Calculated properties

r2SCAN+rVV10 gives the reaction N2H4(g) + Cl* → N2H3* + HCl(g) (exchange with a surface group; the molecule's H atom bonds to the surface group's Cl atom, and the rest of the molecule stays on the surface) at a surface Ga atom on otherwise H-covered GaN(0001) (H on three top atoms in four, a neighbouring Ga bears H, 1.05 nm² cell) (remark: the saddle covers only part of the step) a transition-state Bader charge of the reacting Ga atom of 1.66 e, a transition-state Bader charge of the reacting Cl atom of -0.64 e, a transition-state Bader charge of the reacting N atom of -0.69 e and a transition-state Bader charge of the reacting H atom of 0.38 e.